{"compound": "rhombohedral HfZr₃S₈", "space_group": "R3̄m, No. 166", "system": "2D sheet, 2-layer slab", "method": "HSE12", "ionization potential [eV]": 7.25}
{"compound": "orthorhombic Hg₃SeTe₂(010)", "space_group": "Imm2, No. 44", "system": "6.8-Å-thick slab", "method": "DFT-LDA", "ionization potential [eV]": 5.17}